formula; space group; theory; avg. Bader charge (K) [e]; avg. Bader charge (Mg) [e]; avg. Bader charge (Pu) [e]; avg. Bader charge (Cl) [e]
trigonal K3Mg2PuCl9; #164; r²SCAN+U; 0.90; 1.75; 1.57; -0.86